Formula  Case  Method  Remark  Intensity-weighted mean harmonic frequency [cm^-1]  Harmonic band position after H → D exchange [cm^-1]
hydroxylated (101) face of α-cristobalite SiO2 with 4.9 OH nm⁻² present as single silanols  band of the Hf-O stretch of O bonded to C and Hf (mixed with the rock of CH3 bonded to C; skeletal bend at CH bonded to two C and O; 2 modes per cell) at the reacting site after the step O-H* + Hf(OiPr)4 → O-Hf(OiPr)3* + iPrOH, A_cell = 1.6 nm²  r2SCAN+rVV10  such values missed their lab check in r2SCAN+rVV10; the product may have lower forms  574  516